Calculated properties

La2Rh4ZnGe3 [P-4m2], neutral Rh-on-Ge antisite (5-fold site), calculated in a cell of 30 atoms / BEEF-vdW / DOS within ~0.4 eV of EF 0.615 states/eV per atom
ScPd5In4 [P4/mmm], neutral In-on-Sc antisite, calculated in a cell of 40 atoms / PBEsol / DOS within ~0.4 eV of EF 0.384 states/eV per atom
Mg2Pd5Al [Pbam] / HSE06 / DOS within ~0.4 eV of EF 0.181 states/eV per atom
Ta4WTe10 [Cm], Bi substituting for Te (site 5 of 10), substituted fraction x = 1/30 / SG4 / DOS within ~0.4 eV of EF 0.618 states/eV per atom